Simulation summary

Calculations on a T-phase (P42/nmc) HfO2 (101) film with 6 layers of metal ions and vacuum on both sides (indices based on a 3.6 × 3.6 × 5.2 Å cell, 2 H2O uptake on each face, 2 Al on the Hf sublattice with 1 O vacancy per 45 Å² cell, dopants in the innermost layers) with r2SCAN+rVV10 (remark: not checked against measurements) yield a mean effective coordination number of Al of 4.05, a mean bond length of Al of 1.809 Å, a mean Bader charge of Al of 2.50 e, a shortest distance from Al to Al of 5.10 Å, a shortest distance from Al to O vacancy of 4.05 Å and a mean change in the bond vectors far from the dopants of 0.13 Å.